Computed values

According to r²SCAN with semicore states, an O atom (bonded to 3 In at 2.07 to 2.24 Å) in amorphous In-Ga-O with In:Ga = 2:1 (quenched structure 8, no defects) (remark: such values missed their lab check; a learned potential made the glass) has a C_Q (e²qQ/h) of ¹⁷O of -3.93 MHz.
At the r²SCAN on HSE06 geometries level, the V(Ge)-N(Ge) associate in Ge (at the measured lattice, charge 0, spin 1/2, about Cs symmetry, nucleus: Ge with 4 Ge at 2.45 to 2.46 Å, 4.13 Å from the atom with the most spin) (remark: probably depends on the cell's size; sensitive to the k-mesh) shows a site spin magnetisation (Voronoi-cell integration) of 0.035 electrons.
According to optB86b-vdW on r²SCAN geometries, Cr on Nb's site in Nb in Im-3m has a magnetic moment on the Cr atom of 1.07 μ_B.
At the GGA-PBEsol level, polar orthorhombic (Pca21) HfO2 with Al on 12.5% of the cation sites and compensating vacancies on 3.12% of the O sites (clamped to the polar phase's (001) plane at 0% biaxial strain, in its own lowest orientation, one quasi-random Hf28Al4O62 cell) (remark: not checked against measurements) shows a shortest edge length of the pseudo-cubic unit cell of 4.976 Å, an intermediate axis length of the pseudocubic unit cell of 5.025 Å and a longest pseudocubic lattice constant of 5.243 Å.
At the HSE level, the H(i)-Zn(Sn) associate in rutile SnO2 in P42/mnm (charge 0, spin 1/2, about C1 symmetry, nucleus: Sn with 6 O at 2.05 to 2.08 Å, 4.85 Å from the atom with the most spin) (remark: the isotropic part lacks core polarization) shows an a_iso(¹¹⁹Sn) of 12.3 MHz and an anisotropic part (A∥ − a)/2 of the ¹¹⁹Sn hyperfine interaction of -1.06 MHz.
At the r²SCAN level, K on Ir's site in IrSi in Pnma (remark: not checked against measurements) shows a K impurity formation energy, referenced to bulk K and bulk Ir of 5.56 eV.
At the HSE level, Si(Se) in orthorhombic GeSe (remark: a charge may not be stable) shows a (0/2+) transition level above the valence band of 0.30 eV and a (0/2+) transition level below the conduction band of 1.07 eV.
At the r²SCAN level, an O atom (bonded to 1 In and 2 Ga; to 2 In and 2 Ga without the defect; 1.96 Å from the defect) at an O vacancy (charge +2; the missing O was bonded to 1 In, 2 Ga and 1 Zn; nearest metals Zn at 2.4 Å, Ga at 2.5 Å, In at 2.8 Å, Ga at 2.9 Å and Ga at 3.5 Å) in a-In–Ga–Zn–O with cation ratio In:Ga:Zn = 3:2:1 (remark: not checked against measurements; a learned potential made the glass; without the cell's charged background, about 0.2 eV higher per unit of positive charge; with the core hole its sign may differ) shows an initial-state contribution to the O 1s binding energy shift from the average over O atoms in the defect-free film of 0.88 eV and a ΔEB(O 1s, initial state) with respect to the same site in the defect-free cell of 0.26 eV.
At the GGA-PBEsol level, monoclinic P21/c Hf0.75Zr0.25O2 with 6.25% cation-site Gd doping and 1.56% of O sites vacant for charge compensation (stress-free, Hf23Zr7Gd2O63 SQS supercell, one configuration) (remark: not checked against measurements) shows an average high-frequency dielectric constant ε∞ of 4.96.
At the r²SCAN level, a Ga atom (bonded to 4 O; 3.39 Å from the defect) at interstitial H (charge +1; as a hydroxyl; nearest metals In at 2.6 Å, In at 2.7 Å, In at 2.7 Å, Zn at 2.9 Å and Ga at 2.9 Å) in a-In–Ga–Zn–O with cation ratio In:Ga:Zn = 5:1:6 (remark: such values missed their lab check; a learned potential made the glass; includes a lasting rearrangement of the glass) shows a ⁷¹Ga C_Q of 10.6 MHz and an asymmetry parameter of the nuclear quadrupole interaction of 0.52.
At the r²SCAN level, an O atom (bonded to 4 Zn; 3.04 Å from the defect) at interstitial H (charge -1; as a hydroxyl; nearest metals Zn at 2.5 Å, Zn at 2.6 Å, Zn at 2.7 Å, Zn at 2.8 Å and Zn at 2.9 Å) in amorphous In-Zn-O with In:Zn = 1:2 (remark: such values missed their lab check; a learned potential made the glass; it may ionize in a larger cell; metals trap two of the electrons, and in HSE06 such forms are almost never as stable as charge +1; includes a lasting rearrangement of the glass) shows a C_Q (e²qQ/h) of ¹⁷O of 2.90 MHz and an asymmetry parameter of the nuclear quadrupole interaction of 0.59.
At the r²SCAN level, the Sn(Ga)-In(Ga) associate in GaN (defect charge of +1) shows a N Bader charge (one atom, 1.3 Å from the defect center) of -1.59 e, a N Bader charge (one atom, 2.2 Å from the defect center) of -1.60 e, a q_Bader(N) averaged over 2 atoms 2.6 Å from the defect center of -1.60 e, a q_Bader(N) averaged over 2 atoms 3.2 Å from the defect center of -1.60 e, a N Bader charge (one atom, 3.6 Å from the defect center) of -1.60 e and a q_Bader(Ga) averaged over 2 atoms 3.6 Å from the defect center of 1.62 e.
According to r²SCAN-D4//ωB97X-D3(BJ), the reaction of WOCl4 with CH3CH2OH to form WO(CH3CH2O)Cl3 and HCl in the gas phase (remark: the same calculation in ωB97M-V missed its lab check on transition metals' reaction enthalpies) has an enthalpy of reaction at 298 K of -37.0 kJ mol⁻¹.
According to HSE, Hf on Al's site next to Si on Al's site in α-Al2O3 in R-3c (charge -1, spin 1/2, about C3 symmetry) (remark: this charge is never the stable one) has a total net spin on aluminum atoms of 0.04 electrons, a total net spin on hafnium atoms of 0.04 electrons, a total net spin on oxygen atoms of 0.43 electrons and a total net spin on silicon atoms of 0.48 electrons.
According to HSE, the V(Si)-Mg(Si) associate in 4H-SiC (Si(k) and Si(k) sites, total magnetization 0 μ_B (q = 0) and 1 μ_B (q = -1), metastable structure at q = 0) (remark: the same atoms are lower as another defect; may be a broken-symmetry spin state) has a (-/0) acceptor level above the valence band of 0.66 eV and a (-/0) acceptor level below the conduction band of 2.48 eV.
According to GGA-PBEsol, the band of the symmetric C-H stretch of CH3 bonded to Al (one mode per cell) at the reacting site after the step AlMe2(OiPr) → AlMe(OiPr)* + Me* on bare Ru(0001) surface (cell area 1.0 nm²) (remark: the product may have lower forms) has an average bond length for the stretching mode of 1.104 Å.
At the r²SCAN+rVV10 level, the Pt(111)/w-AlN(0001)/Pt(111) capacitor in short circuit (8 cation planes thick, fcc Pt strained to fit the film, abrupt single-domain model, with 1/3 H added for each outermost cation at its top interface, polarized away from the top interface) (remark: not checked against measurements; an electrode reconstructed) shows an internal electric field along the film normal (positive along the polarization) of 0.8 MV/cm.
According to RPBE on r²SCAN geometries, Rh(Si) in Ni2Si in Pnma (element-rich limits at μi = μi(pure element) or where a vacancy formation energy reaches zero, other compounds neglected) (remark: not checked against measurements) has a solution energy of Rh under Ni-rich conditions, relative to bulk Rh of 0.51 eV and a solution energy of Rh under Si-rich conditions, relative to bulk Rh of 2.06 eV.
At the G0W0@ωB97X-D3(BJ)//ωB97X-D3(BJ) level, gaseous Mo(dmae) (name: (2-dimethylaminoethoxo)molybdenum) (remark: not checked against measurements) shows an ionisation energy of occupied level 1, counted from the highest, degenerate levels grouped of 5.8 eV, an ionisation energy of occupied level 2, counted from the highest, degenerate levels grouped of 7.0 eV, an ionisation energy of occupied level 3, counted from the highest, degenerate levels grouped of 7.4 eV, an ionisation energy of occupied level 4, counted from the highest, degenerate levels grouped of 7.8 eV, an ionisation energy of occupied level 5, counted from the highest, degenerate levels grouped of 9.6 eV and an ionisation energy of occupied level 6, counted from the highest, degenerate levels grouped of 10.0 eV.
According to RPBE//rev-vdW-DF2, the reaction BOC(CH3)(CHC(CH3)(O))* → acac* + B* on Ir(100) (acac: acetylacetonate) (remark: the barrier may be too low, as DFT didn't follow the whole path) has an intrinsic activation energy of the surface step, from the adsorbed reactant of 0.98 eV.
According to r²SCAN+rVV10, one triplet O2 molecule in amorphous Ta2O5 network (at one cell's bottleneck, in a ring of 6 Ta and 6 O atoms, centred 1.72 Å from the nearest atom of the undisturbed glass, closest contact O to O 2.51 Å, at the transition state) (remark: a learned potential made the glass; the search can miss sites where the gas takes an electron or reacts) has a highest harmonic frequency of the guest (host atoms fixed) of 1570 cm^-1, a harmonic wavenumber ν̃ of the 2nd highest guest mode in a rigid glass matrix of 260 cm^-1, a guest harm. vib. freq. (3rd highest, glass fixed) of 240 cm^-1, a 4th highest harmonic eigenfrequency of the guest with the glass immobilised of 210 cm^-1 and a 5th highest harmonic eigenfrequency of the guest with the glass immobilised of 170 cm^-1.
At the B3LYP-D4/C-PCM with no outer waters level, the aqueous species Sn(NH3)(H2O)4²⁺ (roughly square pyramidal, singlet) shows an O–H bond length for the most positively charged H of 0.973 Å, a zero-point vibrational energy of 351.4 kJ mol⁻¹ and a tin coordination number (CN) of 5.
According to binary-encounter-Bethe (BEB) theory on G0W0 levels//ωB97X-D3(BJ), gaseous Pt(CO)3 (name: tricarbonylplatinum) (remark: not checked against measurements) has a total ionisation cross section σ_ion for 70 eV electrons of 15.3 Å², a total ionisation cross section σ_ion for 100 eV electrons of 15.4 Å², a total ionisation cross section σ_ion for 200 eV electrons of 13.0 Å², a total ionisation cross section σ_ion for 500 eV electrons of 7.98 Å² and a total ionisation cross section σ_ion for 1000 eV electrons of 4.94 Å².
At the r²SCAN ΔSCF on r²SCAN+rVV10 geometries level, a C atom (in C9H21O3Ti; bonded to H, O and 2 C; one of 3 alike) of the adsorbed product of the step O-H* + Ti(OiPr)4 → O-Ti(OiPr)3* + iPrOH on amorphous HfO2 with 6.7 OH per nm² (coverage 0.84 per nm²) (remark: not checked against measurements; one small patch, and a learned potential made the glass; the product may have lower forms) shows a core-level C 1s binding-energy shift (relative to C bonded to H, O and 2 C in gaseous Ti(OiPr)4) of -0.99 eV, an initial-state part of the C 1s shift (relative to C bonded to H, O and 2 C in gaseous Ti(OiPr)4) of -0.05 eV and a final-state (screening) part of the C 1s shift (relative to C bonded to H, O and 2 C in gaseous Ti(OiPr)4) of -0.94 eV.
According to r²SCAN+rVV10, the reaction Zn(C2H5)2(g) → ZnC2H5* + C2H5* (dissociative adsorption; ZnC2H5 goes to the N atom and C2H5 to the In atom) at two bonded surface atoms (bare In and bare N) on clean InN (10-10) (1.61 nm² surface cell) (remark: not checked against measurements) has a pre-reaction adsorption energy, negative when bound of -1.75 eV and an energy of the product relative to the separated reactants of -2.71 eV.
At the RPBE//rev-vdW-DF2 level, the cyclo[CCHCHCHCH] surface species on rhodium (100) (remark: the same calculation in rev-vdW-DF2 missed its lab check) shows a formation energy referenced to gas-phase CH4 and H2 of 6.34 eV.
According to r²SCAN+rVV10, the reaction La(NH2)3* → La vacancy + La(NH2)3(g) at a top La atom (originally bonded to 9 F) on (0001) LaF3 (1.33 nm² surface cell) (remark: not checked against measurements; a state may be metastable) has a desorption energy of the etching product of 6.02 eV.
According to optB88-vdW//rev-vdW-DF2, Al(N(CH3)2)2Cl adsorbed on Al/Cu-terminated η2-CuAl(001) (axes b < c < a) (remark: the same calculation in rev-vdW-DF2 missed its lab check on binding energies) has a harmonic ΔG_ads at 200 °C, 10 Pa of -1.79 eV, a harmonic ΔG_ads at 300 °C, 10 Pa of -1.46 eV and a harmonic ΔG_ads at 400 °C, 10 Pa of -1.14 eV.
At the HISS level, N on O's site in monoclinic ZrO2 in P21/c (on the O site with 3 Zr neighbours at a mean 2.09 Å, net spin 1 μB at charge +4 and 0 μB at charge +3, in a metastable form at charge +4) (remark: it has rearranged away from the named sites; one charge is never the lowest (negative U); the spin is unsure) shows a ΔQ (+4/+3) of 2.22 amu^½ Å and a max. atomic displacement, +4/+3 of 0.16 Å.
According to optB88-vdW//rev-vdW-DF2, MoOCl3 on Zn-precovered Mo(110) (14.3 Zn/nm²) (surface cell area 1.12 nm²) (remark: the same calculation in rev-vdW-DF2 missed its lab check on clean surfaces; an adsorbed state may be short-lived; it may split as it lands) has an adsorption energy difference from the bare surface (positive if weaker) of 3.38 eV.
According to RPBE + harmonic transition-state theory on rescaled r²SCAN geometries and vibrations, interstitial fluorine (F(i)) diffusion in WSi2 in I4/mmm (along the fastest diffusion direction, in the (001) plane) (remark: not checked against measurements; most of the impurity would be trapped at vacancies, so a measured diffusivity would be lower) has a log10 diffusivity (m²/s, T = 100 °C) of -10.1, a log10 diffusivity (m²/s, T = 400 °C) of -8.7, a log10 diffusivity (m²/s, T = 800 °C) of -8.0, an activation energy for diffusion from the Arrhenius slope at 400 °C of 0.23 eV and a log10 of the diffusion pre-exponential factor D0 (m²/s) at 400 °C of -6.9.
At the rev-vdW-DF2 level, the surface reaction Si2Cl6* → SiCl2SiCl3* + Cl* on CoSi (100), Co/Si-terminated, carrying 1.9 EtCp per nm² beforehand (surface cell area 1.56 nm²) (remark: this method missed its lab check on clean surfaces' barriers) shows an intrinsic activation energy of the surface step, from the adsorbed reactant of 0.10 eV and an apparent activation energy relative to the gas-phase reactant of -1.35 eV.